Compound & Method & Remark & Phonon ω_min (imaginary modes negative) [cm^-1] & Highest lattice vibrational frequency [cm^-1] & Highest LO phonon frequency at Γ [cm^-1] \\
\hline
maricite MnNaPO₄ & r²SCAN+U & has imaginary modes & -23 & 1136 & 1136 \\